{"formula": "Pb4Sn2S3Se3", "sg": "Cm", "case": "-1.5% (100) biaxial strain, out-of-plane dimension fixed", "xc": "r2SCANh+SOC", "calculated smallest direct gap [eV]": 0.445}
{"formula": "chalcopyrite CuBSe2", "xc": "HSE", "calculated smallest direct gap [eV]": 2.414, "hole mass (harmonic mean over directions) [m_e]": 0.393}
{"formula": "Ga4BPAs4", "sg": "Imm2", "case": "+2% (100) biaxial strain, out-of-plane dimension fixed", "xc": "GW (G0W0@r2SCAN)", "calculated smallest direct gap [eV]": 0.897}
{"formula": "CH3Cl3Sn", "sg": "Pnma", "xc": "GLLB-SC", "calculated smallest direct gap [eV]": 6.220}
{"formula": "TiP2O6F2", "sg": "P-3m1", "xc": "DD-RSH-CAM", "calculated smallest direct gap [eV]": 6.306}
{"formula": "MgCdZn4Te6", "sg": "P3m1", "xc": "HSE", "calculated smallest direct gap [eV]": 1.860}
{"formula": "Pb5S2SeTe2", "sg": "I4mm", "case": "under an applied pressure of 6 GPa", "xc": "HSEsol", "remark": "doubtful: the gap is so narrow that the bands may be crossed or inverted", "calculated smallest direct gap [eV]": 0.196}
{"formula": "ScPS4", "sg": "P-1", "case": "ε_biax = -2.25% in the (001) plane", "xc": "DFT-LDA", "calculated smallest direct gap [eV]": 1.673}